DFT results

compound; symmetry; method; result
orthorhombic Co2Sc2Sn; Immm, no. 71; r2SCAN meta-GGA; "modulus of the Sc atomic spin moment with SO coupling 0.31 Bohr magnetons; modulus of the Co atomic spin moment with SO coupling 1.24 Bohr magnetons; total spin moment M_spin with spin–orbit coupling (SOC) 1.14 μB per formula unit"
orthorhombic In5Pd6Sn; Cmmm, no. 65; r2SCAN meta-GGA; "R at λ = 450 nm 46 %; R at λ = 550 nm 54 %; R at λ = 633 nm 58 %; R at λ = 650 nm 60 %"
hexagonal Nd5P12Ru19; P-62m, no. 189; r2SCAN meta-GGA; "average Nd Bader charge 1.59 e; average Ru Bader charge -0.15 e; average P Bader charge -0.42 e"
tetragonal AuCoTa; I4mm, no. 107; r2SCAN meta-GGA; magnetization M 0.00 μB per atom
Li2PdGa; F-43m; r2SCAN meta-GGA; "lightness (L*) 93; CIE 1976 a* coordinate -4; colour coordinate b* 19; C* (CIELAB color) 19"
monoclinic Mn8Nb3Zr; Cm, no. 8; r2SCAN meta-GGA; "modulus of elasticity in shear 89.5 GPa; elastic modulus 206 GPa; ν 0.15; density 7.39 g/cc; bulk modulus 98.1 GPa; AU 0.06"
monoclinic Al2PdPt; P21, no. 4; r2SCAN meta-GGA; product of resistivity and electron mean free path along the least favourable axis 29.7 ×10⁻¹⁶ Ω m²
Sc2MgRh3; P4/mmm; r2SCAN meta-GGA; calculated VBM–CBM gap 0.00 eV
hexagonal B2Ir3Y; P6/mmm, no. 191; r2SCAN meta-GGA; "electron occupation of the 4d subshell per yttrium atom 2.0; centre of gravity of the occupied Y 4d states with respect to the Fermi energy -3.26 eV; electron occupation of the 5d subshell per iridium atom 7.8; centre of gravity of the occupied Ir 5d states with respect to the Fermi energy -3.73 eV; electron occupation of the 2p subshell per boron atom 2.5; centre of gravity of the occupied B 2p states with respect to the Fermi energy -5.08 eV"
tetragonal AgCs2F4; I4/mmm, no. 139; r2SCAN meta-GGA; transport spin polarization Pt -100 %
BiRhS2; R-3m; r2SCAN meta-GGA; "C11 144 GPa; C12 66.3 GPa; C13 49.6 GPa; C33 202 GPa; C44 7.7 GPa; C14 0.4 GPa"
monoclinic C6H6N4S2; P21/c, no. 14; r²SCAN+rVV10; "B/G 2.13; longitudinal wave speed cL 4.21 km/s; transverse sound velocity 2.26 km/s; Debye sound velocity vD 2.52 km/s; Debye temperature TD 345 K; minimum lattice contribution to the thermal conductivity 1.0 W/mK"
MgPd4Ag; Cmmm; r2SCAN meta-GGA; formation energy from the elements -0.31 eV atom⁻¹
BaAs; Immm; r²SCAN+rVV10; electron effective mass 0.47 m₀
C17H12Cl5N4Re; P-1; r²SCAN+rVV10; "mean Re Bader volume 12.1 Å^3; mean C Bader volume 10.5 Å^3; mean N Bader volume 12.7 Å^3; mean H Bader volume 6.3 Å^3; mean Cl Bader volume 30.7 Å^3"
NaIn3F6; Fm-3m; r2SCAN meta-GGA; "energy above the convex hull 56 meV atom⁻¹; energy of cohesion 3.79 eV atom⁻¹; density 4.95 g/cc"
cubic GaIrPdSc; F-43m, no. 216; r2SCAN meta-GGA; "bare plasma frequency ωpl 5.50 eV; √⟨v_F²⟩ 5.96 ×10⁵ m/s; resistivity–mean free path product (ρλ) 9.87 ×10⁻¹⁶ Ω m²"
tetragonal AsLa5Se4; I4/mmm, no. 139; r²SCAN+rVV10; "average La Bader charge 1.57 e; average As Bader charge -1.78 e; average Se Bader charge -1.52 e"
rhombohedral AlGa3Pd4; R3, no. 146; r2SCAN meta-GGA; "imaginary dielectric function ε2 (interband only) at 3 eV 12; imaginary dielectric function ε2 (interband only) at 5 eV 6.3"
tetragonal Au5CaSc4; P4/mmm, no. 123; r2SCAN meta-GGA; "mean Ca Bader volume 13.9 Å^3; mean Sc Bader volume 10.9 Å^3; mean Au Bader volume 28.7 Å^3"
HfAs2; I4/mcm; r2SCAN meta-GGA; "imaginary dielectric function ε2 (interband only) at 0.5 eV 0.02; imaginary dielectric function ε2 (interband only) at 0.75 eV 2.5; imaginary dielectric function ε2 (interband only) at 1 eV 12; imaginary dielectric function ε2 (interband only) at 1.25 eV 13; imaginary dielectric function ε2 (interband only) at 1.5 eV 11; imaginary dielectric function ε2 (interband only) at 2 eV 14"
orthorhombic AlCo2; Cmcm, no. 63; r2SCAN meta-GGA; "C11 233 GPa; C12 134 GPa; C13 138 GPa; C22 340 GPa; C23 37.6 GPa; C33 351 GPa"
antiperovskite PPt3Sr; -; r2SCAN meta-GGA; "electron occupation of the 5d subshell per platinum atom 9.0; centre of gravity of the occupied Pt 5d states with respect to the Fermi energy -3.37 eV; electron occupation of the 3p subshell per phosphorus atom 3.7; centre of gravity of the occupied P 3p states with respect to the Fermi energy -5.29 eV"
Pd2Pt3In2; C2/m; r2SCAN meta-GGA; "Pd-4d N(EF) per eV per Pd atom 0.36; Pt-5d N(EF) per eV per Pt atom 0.52; In-5s N(EF) per eV per In atom 0.068; In-5p N(EF) per eV per In atom 0.32"